Calculated properties

Compound  Case  Theory  Remark  Shortest C–Ru bond length between adsorbate and surface [Å]  d(C–C) in the adsorbate [Å]
C2 adsorbed on Ru(0001) with an N precoverage of 5.9 nm⁻²  in-plane cell area 1.02 nm²  rev-vdW-DF2  the layer rearranges into a higher form than its reference, and a lower one may exist  2.02  1.34